Calculated properties

r2SCAN predicts that an O atom (bonded to 3 Ga at 1.86 to 1.91 Å) in amorphous In-Ga oxide (In:Ga = 1:5) (defect-free, quenched sample 6) (remark: such values missed their lab check; a learned potential made the glass) has a ¹⁷O QCC (C_Q) of 7.21 MHz and an electric-field-gradient (EFG) asymmetry η of 0.34. r²SCAN+rVV10 predicts that a loss peak (mostly the O-H stretch of weakly hydrogen-bonded OH bonded to Si; the lower in wavenumber of 2 such) in the infrared difference spectrum (after less before, reacting groups only, field normal to the surface, 20 cm-1 line width) of the step O-HfCl3* + glycol → O-HfCl2(OCH2CH2OH)* + HCl (earlier: HfCl4 binds at O-H and loses Cl as HCl) on (101) surface of α-cristobalite SiO2 with 4.9 Q³ silanols/nm² (simulation cell of 1.6 nm²) (remark: such values missed their lab check in r2SCAN+rVV10; the product may have lower forms) has a harmonic normal-mode frequency of 3706 cm^-1. RPBE on rescaled r²SCAN geometries gives a freestanding 3.07 nm thick membrane with (100) surface orientation, made of cubic CoSi (cobalt monosilicide) (P2_13) (56 atomic layers thick, both Co/Si surface layers 1.32 Å above the subsurface Co/Si layer as cut) (remark: this method missed its lab check on elements' work functions) a workfunction ϕ of 4.56 eV. r2SCAN gives an O atom (bonded to 1 In and 2 Ga; 2.51 Å from the defect) at an O vacancy (charge +2; the missing O was bonded to 3 In and 1 Ga; nearest metals In at 2.3 Å, Ga at 2.4 Å, In at 2.5 Å, In at 3.2 Å and Ga at 3.5 Å) in amorphous oxide of In and Ga in the atomic ratio 2:1 (remark: not checked against measurements; a learned potential made the glass; without the cell's charged background, about 0.2 eV higher per unit of positive charge; with the core hole its sign may differ) an initial-state O 1s binding energy relative to the average for oxygen in the defect-free film of 0.04 eV and an O 1s BE shift (initial state only, same atom, defective minus pristine) of 0.62 eV. DD-PBE0 on HSE06 geometries gives the F(N)–Fe(Ga) pair in wurtzite gallium nitride (P6_3mc) (charge +2, spin 5/2, about Cs symmetry, nucleus: N with 1 Fe at 1.92 Å and 3 Ga at 1.95 to 1.97 Å, 1.92 Å from the atom with the most spin) an isotropic ¹⁴N hfcc of 4.45 MHz, a ¹⁴N dipolar HFCC A_dip (A∥ = A_iso + 2A_dip) of 0.94 MHz, a ¹⁴N nuclear quadrupole coupling constant of -0.65 MHz and a local spin population from Voronoi analysis of 0.204 electrons. r²SCAN+rVV10 predicts that the band of the Ta-Cl stretch of Cl bonded to Ta (one mode per cell) at the reacting site after the step O-H* + TaCl5 → O-TaCl4* + HCl on hydroxylated m-HfO2(-111) with 2.3 terminal and 2.3 bridging OH groups per nm² (simulation cell of 1.3 nm²) (remark: such values missed their lab check in r2SCAN+rVV10; the product may have lower forms) has a harmonic normal-mode frequency of 373 cm^-1 and an ω_harm (D in place of H) of 376 cm^-1. r²SCAN ΔSCF on r²SCAN+rVV10 geometries gives a surface Zr atom (bonded to 8 O; 1.9 Å below the adsorbate-free surface's top heavy atom) beside intact adsorbed BF3 on hydroxylated monoclinic ZrO2(-111), with 4.5 bridging OH per nm² (coverage 0.75 per nm²) (remark: its lab check passed, but had no case like this; its calibration, in a metal, may not carry over; a bond of the surface opens; less sure for a transition metal in a compound) a BE(Zr 3d5/2) relative to E_vac of the surface prior to adsorption (single-line experimental calibration) of 186.36 eV. r2SCAN predicts that Ar at a vacancy trap on the N sublattice of hexagonal TaN (tantalum nitride) (P-62m) (Ar coordinated by 5 Ta and 4 N, vacancy formation energy included, Ar referenced to Ar gas and removed N to elemental N) (remark: not checked against measurements) has a heat of solution without zero-point correction of 14.89 eV and a dissolution energy including zero-point vibrational energy of 14.95 eV.